{"formula": "LaFI2", "sg": "P63/mmc", "case": "sheet, 2 monolayers", "xc": "r2SCAN+D3(BJ)", "cleavage energy [J/m2]": 0.21}